Sr4Al5Ga in Amm2 | SevenNet-0 (machine-learned potential) | arithmetic mean of the Voigt and Reuss shear moduli 12.02 GPa | isotropic Young's modulus in the Voigt–Reuss–Hill (VRH) scheme 32.05 GPa | isotropic Poisson ratio (VRH) 0.333 | speed of sound (longitudinal, polycrystalline) 3.970 km s⁻¹ | speed of sound (shear waves, polycrystal) 1.985 km s⁻¹ | θ$_{D}$ from the mean sound velocity 212.9 K
W6IrRh in Pm-3 | MACE-MPA-0 (machine-learned potential) | arithmetic mean of the Voigt and Reuss shear moduli 105.2 GPa | isotropic Young's modulus in the Voigt–Reuss–Hill (VRH) scheme 286.6 GPa | elastic tensor component C$_{11}$ 540.6 GPa | elastic tensor component C$_{12}$ 249.4 GPa | elastic tensor component C$_{44}$ 84.47 GPa | isotropic Poisson ratio (VRH) 0.362